Simulation summary

| formula | space group | theory | result |
|---|---|---|---|
| Fe3InGe2 | P6/mmm | DFT (r2SCAN) | electrons per atom (filled shells, Ge 4s) 1.5; band centre from the Fermi level (filled shells, Ge 4s) -9.15 eV; electrons per atom (filled shells, Ge 4p) 2.9; band centre from the Fermi level (filled shells, Ge 4p) -3.81 eV |
| Ti-Bi compound Ti$_{3}$Bi | P2$_{1}$/m | DFT (r2SCAN) | log moment slope with log volume 2.16; hydrostatic bulk modulus 99.8 GPa |